DFT results

Q: What does r2SCAN+rVV10 give for tricarbonyl(2,3-dimethylbutadiene)ruthenium adsorbed on clean molybdenum (110) surface (lateral cell area: 1.12 nm²)?
A: The d(Ru_ads–Mo_surf), shortest is 2.74 angstrom.